{"formula": "ZnFeOCl3", "sg": "P21", "xc": "r²SCAN+U+rVV10", "E_f [eV per atom]": -1.27}
{"formula": "CaFe2Co2B4", "sg": "P-4, #81", "case": "without spin polarization", "xc": "DFT (r2SCAN)", "D_calc [g/cm^3]": 5.77, "cohesion energy [eV per atom]": 5.33, "N(EF) [per eV per atom]": 0.207}